Computed values

ZrO2 [#29], polar orthorhombic structure, axes b < c < a, in tension along [001], other stresses relaxed | r2SCAN meta-GGA | d(Zr–O) of the most stretched bond at tensile strain ε = 0%: 2.158 Å | d(Zr–O) of the most stretched bond at tensile strain ε = 1%: 2.165 Å | d(Zr–O) of the most stretched bond at tensile strain ε = 2.5%: 2.183 Å | d(Zr–O) of the most stretched bond at tensile strain ε = 5%: 2.232 Å | d(Zr–O) of the most stretched bond at tensile strain ε = 6.2%: 2.279 Å | d(Zr–O) of the most stretched bond at tensile strain ε = 7.5%: 2.332 Å